DFT results

[r2SCAN+rVV10] lanthanum(III) oxide(01-12) (space group No. 167): surface energy per unit area = 0.93 J/m2
[r2SCAN meta-GGA] Zr8AgAl2Pb4N4 (space group No. 6): mean atomic volume = 19.3 Å3/atom